At the r²SCAN level, ErS2 [P21/c] shows a m$_h$* (∥ c) of 0.15 m_0, an effective hole mass parallel to b of 0.35 m_0 and a m$_h$* (∥ a) of 6.0 m_0. At the r2SCAN+rVV10 level, MgGeO$_3$ [P2$_1$/m] shows an effective hole mass along a direction 9° from the a axis of 2.2 m_0, a hole effective mass at 9° from the c* axis of 6.9 m_0 and an effective hole mass parallel to b of 8.0 m_0. At the r2SCAN+rVV10 level, RbGdMnSe$_3$ [Cmcm] shows an effective hole mass parallel to b of 1.7 m_0, a m$_h$* (∥ c) of 4.2 m_0 and a m$_h$* (∥ a) of 5.3 m_0. According to r²SCAN, CsRbSrF$_4$ [I4mm] has a m$_h$* (∥ c) of 42 m_0.